Computed values

r2SCAN meta-GGA gives o-HfO2 (Pca21) with 6.25 cation % La filled layer by layer into adjacent cation planes stacked along [001] and compensating vacancies at 1.56% of the O positions (stress-free, Hf30La2O63 cell, lowest unconstrained path found for polarization reversal in 32 formula units) (remark: not checked against measurements) an energy barrier for polarization reversal of 45.5 meV per formula unit. HSE06 hybrid DFT gives ScRu3C in Pm-3m (r2SCAN structure) an average carrier speed at the Fermi level of 6.58 ×10⁵ m/s. transition-state theory on rev-vdW-DF2//r2SCAN+rVV10 gives the reaction Hf(NMe2)4 → Hf(NMe2)3* + NMe2* (Hf(NMe2)4 = tetrakis(dimethylamido)hafnium) at a full inhibitor layer of ethanol (bound by EtOH → C2H5O* + ½ H2; 5.7 per nm²) on clean Ru(0001) (1.57 nm² cell, gas at 10 Pa) (remark: not checked against measurements; from a constrained structure, not a true saddle; the inhibitors move aside, over an unknown barrier; with estimated vibrations) a log10 of the rate constant from the adsorbed state in s⁻¹ at 250 °C of -18.3. ωB97M-V/C-PCM//B3LYP-D4 gives the aqueous cleavage of the Si-Si bond of SiHF2-SiH3 (a cluster model of silicon) by OH⁻ (3 further explicit waters, etchant at 1 mol/L, associative path) (remark: this method missed its lab check) a free energy of the pre-reaction complex with respect to the isolated reactants at 25 °C of 34.6 kJ mol⁻¹, a Gibbs free energy at 25 °C of adduct intermediate Int1 referenced to the infinitely separated reactants of -62.4 kJ mol⁻¹, a free energy of the second transition state (Si–Si bond breaking) with respect to the isolated reactants at 25 °C of -21.7 kJ mol⁻¹, a ΔG(IM2) relative to isolated reactants (bond cleaved, new group on central atom, T = 25 °C) of -30.1 kJ mol⁻¹, a ΔG(TS3, 2 H transfers) vs. separated reactants at 25 °C of -27.5 kJ mol⁻¹ and a ΔG(separated reactants → product complex) at 25 °C of -183.4 kJ mol⁻¹. r2SCAN+rVV10 on rev-vdW-DF2 geometries gives an ordered monolayer of the sulfonic acid C12H26O3S (R-SO3H → RSO3* + H*, R = dodecyl, H* on a surface anion) on α-Al2O3 (surface orientation (0001), no adsorbates) (5.11 molecules per nm², 1 per cell) (remark: not checked against measurements) a SAM formation energy per molecule vs the unfunctionalized surface and gas-phase precursor (negative if exothermic) of -3.52 eV. PBE0-D3(BJ)/SMD//B3LYP-D4 with no outer waters gives the aqueous conversion of [La(NH2OH)(H2O)7]³⁺ (dodecahedral, singlet, ligand bound by 1 O on N, protonated at amine N) to [La(NH2OH)(H2O)7]³⁺ (square antiprismatic, singlet, ligand bound by 1 amine N, protonated at O on N) (ligand, in any protonation state: hydroxylamine) (remark: not checked against measurements) a standard Gibbs free energy change at 25 °C of 12.3 kJ mol⁻¹. r2SCAN + T-matrix gives Ni_C in 4H-silicon carbide (4H polytype, quasi-cubic (k) C site, neutral) (remark: not checked against measurements) a phonon-scattering resonance frequency f_res of 4.0 THz. HSE06 (partly with r2SCAN force constants) + T-matrix and Boltzmann transport gives Nb_In in indium gallium zinc oxide in R3m (ordered model, charge +2, no free-carrier scattering, 1e20 defects/cm³, averaged over directions) (remark: the same calculation in r2SCAN missed its lab check on dopants that give free carriers; the change in the bonds probably reaches beyond the atoms calculated; the real, disordered material conducts heat much less well) a lattice thermal conductivity at room temperature with defect scattering from the mass difference only of 25.2 W m-1 K-1.